First-principles data

Compound, Space group, Case, Method, Remark, Result
TiGe₂O₆, P-31m, -, PBEsol, -, bulk modulus 235 GPa
B₂NP, P3m1, -, PBEsol, -, bulk modulus 224 GPa
RuGe₂, I4/mcm, -, PBEsol, -, electronic density of states near the Fermi level (within about 0.4 eV) 0.533 states/eV per atom; arithmetic mean of the Voigt and Reuss shear moduli 82.04 GPa; E_Hill 212.4 GPa; C11 292.5 GPa; C12 113.4 GPa; C13 108.2 GPa
Mo₃WTe₈, Imm2, "(010) plane strained biaxially by +3%, remaining dimensions unchanged", HSE06, -, "computed direct gap Eg,dir 1.077 eV"
Fe₄SbAs, Imma, -, r²SCAN, -, electronic density of states near the Fermi level (within about 0.4 eV) 0.497 states/eV per atom; degree of spin polarisation around EF -28.22 %; max. atomic spin moment ms 2.990 μB
Zn₂SnPbTe₄, I-4, -, BEEF-vdW, -, directional harmonic mean hole mass ⟨1/mh*⟩⁻¹ 0.675 m_e
PtSn₂Se₃S₃, P1, -, rVV10, -, electron band mass 0.35 m_e
BeBaAsH, P3m1, -, r²SCAN, -, average volume per atom 18.5 Å³ per atom
MoRu3, Pm-3m, -, PBEsol, -, electronic density of states near the Fermi level (within about 0.4 eV) 0.922 states/eV per atom; highest phonon frequency at q = 0 for the cell used in the calculation 232.3 1/cm
H₂AsPZrO₆, P3m1, -, r²SCAN+D3(BJ), -, computed bandgap energy 4.90 eV
TiZr₃P₂Te₄, Pm, -, HSE06+D3(BJ), -, lowest q = 0 optical phonon frequency ν_opt (minus sign if imaginary) 82.04 1/cm
L12 Pd₃V, -, +1.5% [111] uniaxial strain, HSE06, not the ground state; doubtful; without LO-TO splitting, highest optical phonon frequency at Γ 203 1/cm
GaSbO4, F-43m, -, MS-B86bl, doubtful, directional harmonic mean hole mass ⟨1/mh*⟩⁻¹ 2.661 m_e
Cu₅ZrP, P4/mmm, at the lattice parameters of ZrIr₅P, vdW-DF3-opt2, -, electronic density of states near the Fermi level (within about 0.2 eV) 0.692 states/eV per atom
CoMgGe, P4/nmm, "(001) plane strained biaxially by +1.5%, remaining dimensions unchanged", r²SCAN, -, average nearest-neighbor distance 2.506 Å; shortest Co nearest-neighbour distance 2.383 Å; first-shell Co bond distance (max.) 2.383 Å
Ga₂NP, P3m1, biaxially strained by +1.2% in the (10-10) plane, PBEsol, -, lattice parameter c 5.912 Å; crystal density 4.861 g/cm3; average nearest-neighbor distance 2.069 Å; shortest Ga nearest-neighbour distance 1.966 Å; first-shell Ga bond distance (max.) 2.381 Å; lattice strain Δd/d0 of the (10-10) planes -0.900 %